Computed values

a freestanding (111)-oriented film of R3-phase HfO2 (8 cation layers thick) (indices referred to a 5.1 × 5.1 × 5.1 Å cell, clean surfaces, faces labeled by the as-cut polarization) was studied in r2SCAN+rVV10 (remark: not checked against measurements), where its total energy of the corresponding bulk phase relative to the bulk m-phase (P21/c) equals 189.1 meV per cation.

a substrate-free ZrO2 film 6 cation layers thick, cut parallel to the (001) plane of the tetragonal P42/nmc crystal (indexed with a = 3.6 Å, b = 3.6 Å, c = 5.2 Å, coverage of 2 NH3 per 26 Å² on each surface) was studied in r2SCAN+rVV10 (remark: not checked against measurements), where its total energy of the corresponding bulk phase relative to the bulk m-phase (P21/c) equals 60.9 meV per cation.

Within r2SCAN on r2SCAN+rVV10 geometries, a substrate-free Hf0.5Zr0.5O2 film 10 cation layers thick, cut parallel to the (100) plane of the tetragonal P42/nmc crystal (hkl relative to a 3.6 Å × 3.6 Å × 5.2 Å cell, alternating Hf and Zr cation planes, unpassivated) (remark: not checked against measurements) is found to have a total energy of the corresponding bulk phase relative to the bulk m-phase (P21/c) of 113.7 meV per cation.